First-principles data

## a-HfO₂ with 6.7 OH per nm², modified by swapping OH for Cl at 3.3 per nm², recoil ejection of HfCl from the surface, collective outward-normal kick to HfCl including bridging ligands, 5 Hf-O, 1 Hf-Cl and 1 Cl-Hf surface bonds, Hf 3.39 Å below the highest atom, 1.19 nm² cell, 0 K
DFT-r2SCAN results
remark: a learned potential made the glass
mean Bader charge of the Cl bonded to it (before the kick): -0.69 e
mean Bader charge of the Hf bonded to it (before the kick): 2.61 e
mean Bader charge of the O bonded to it (before the kick): -1.32 e

## amorphous 1:2:1 indium-gallium-zinc oxide, O atom (neighbours Ga at 1.85 Å (which has 4 O), In at 2.12 Å (5 O), In at 2.12 Å (4 O); 3.14 Å from the defect) at an O vacancy holding one H (charge +1; as H on metal; the missing O was bonded to 2 In and 1 Ga; nearest metals Ga at 1.9 Å, In at 2.3 Å, In at 2.3 Å, Zn at 3.0 Å and In at 3.7 Å)
HSE06 ΔSCF on r2SCAN geometries results
remark: not checked against measurements; a learned potential made the glass; without the cell's charged background, about 0.2 eV higher per unit of positive charge
core-level O 1s binding-energy shift (relative to its element's mean in the defect-free film): 0.07 eV

## interstitial Ni in amorphous Al₃O₃N, most stable site in each amorphous cell, cell-averaged
HSE06 on r2SCAN geometries results
remark: not checked against measurements; a learned potential made the glass
transition level above valence band (+3/+2): 0.52 eV
transition level above valence band (+2/+1): 2.04 eV
transition level above valence band (+1/0): 3.21 eV
transition level above valence band (0/-1): 4.22 eV

## oxygen interstitial close to the amorphous HfO₂/amorphous SiO₂ interface, 2.1 Å into the amorphous HfO2 from interface 2, bonded to 1 Hf + 1 Si at charge 0, bonded to 2 Hf + 1 Si at charge -2, Fermi level at the VBM of amorphous HfO2, against O2 molecules
HISS results
remark: one site in one model; its depth differs with its charge; not checked against measurements
formation energy (charge -2): 5.25 eV

## 2H-CdSe (P6₃mc) with Cl substituting for 2.78% of the Se, 4.9×10²⁰ cm⁻³, ordered array of charge-neutral dopants, undoped lattice constants from r2SCAN+rVV10
DFT-r2SCAN results
remark: the same calculation in HSE06 missed its lab check
change from spin-orbit coupling in the optical effective mass (undoped host with as many electrons in rigid bands): 0.0 %

## Si–O bond cleavage by H₃PO₄ in the low-k organosilicate cluster model Si(CH₃)(OH)₂-OSiH₃ in aqueous solution, associative alternative to the lowest reaction path identified, at 1 M etchant with 4 more explicit waters
LC-ωPBE-D3(BJ)/SMD//B3LYP-D4 results
remark: this method missed its lab check
Gibbs energy barrier at 25 °C (largest rise from the reactants or any minimum reached first): 83.2 kJ/mol

## vanadium nitride (VN) (P-6m2, hexagonal), vacancy-mediated migration of Sn, V-site substitutional–vacancy pair, vacancy also on the V site
DFT-r2SCAN results
remark: a structure wasn't relaxed in its final electronic state
Bader charge of Sn (at the transition state): 1.92 e
magnetic moment of Sn (at the transition state): 0.03 μB
relaxation volume (at the transition state): 8.8 Å³
shortest Sn-N distance (at the transition state): 2.15 Å
shortest Sn-V distance (at the transition state): 2.69 Å

## Si–O scission in Si(OH)₃-OH by HF(aq), 1 M etchant, 6 more waters treated explicitly, associative channel
ωB97M-V/SMD//B3LYP-D4 results
remark: this method missed its lab check
Gibbs energy barrier at 25 °C (largest rise from the reactants or any minimum reached first): 57.7 kJ/mol
log10 of the Eyring rate per bond in s⁻¹ (25 °C, 1 mol/L of etchant): 2.7
log10 of the second-order Eyring rate constant per bond in L mol⁻¹ s⁻¹ (25 °C, dilute limit): 2.7

## reaction Al(iPr-amd)I* → AlI* + iPr-amd* on Al-terminated Ni2Al3(10-11), iPr-amd: N,N'-diisopropylacetamidinate
harmonic transition-state theory on RPBE//rev-vdW-DF2 results
log10 of the forward rate constant in s⁻¹ (200 °C): -0.4
log10 of the forward rate constant in s⁻¹ (300 °C): 2.0
log10 of the forward rate constant in s⁻¹ (400 °C): 3.7
log10 of the backward rate constant in s⁻¹ (300 °C, per site at unit coverages): -7.9

## zinc-blende gallium phosphide, Os dopant on a Ga site, charge 0, spin 1/2, about C3v symmetry, nucleus: P with 4 Ga at 2.36 Å, 5.88 Å from the atom with the most spin, mean of 3 alike
PBEsol on HSE06 geometries results
remark: the isotropic part lacks core polarization; in a test radical the isotropic part was over 25% off the all-electron value
isotropic ³¹P hyperfine coupling a: 54.5 MHz
axial ³¹P hyperfine coupling b (A∥ = a + 2b): 3.86 MHz

## clean (001) face of TiSi₂ in the C54 structure, C atom (in C3H9Si; bonded to 3 H and Si, and to Ti of the surface) of reacted SiMe3(OMe) (split into C3H9Si (on Si and Ti) and CH3O (on Ti)), θ = 0.64 nm⁻²
r2SCAN on r2SCAN+rVV10 geometries results
remark: the thin slab distorts; the surface is metastable, as it has a lower form; other products may be lower
Bader charge of C (ground state): -0.74 e
Bader charge of C (with the core hole, counting its charge): -1.41 e
adsorbate's gain of Bader electrons with the core hole (which overstates the charge transfer): 0.60

## nitrided SiO2 on 4H-SiC(11-20), C atom (bonded to 4 Si at 1.83 to 1.91 Å; 2.2 Å from the defect's centre; 2.2 Å into the 4H-SiC from the interface) at interstitial H (charge -1; 3.7 Å into the 4H-SiC from the interface) in a stack
r2SCAN ΔSCF on HSE06 geometries results
remark: atoms' shifts narrowly missed their lab check; one small model of the interface
core-level C 1s binding-energy shift (relative to the same atom without the defect): -0.69 eV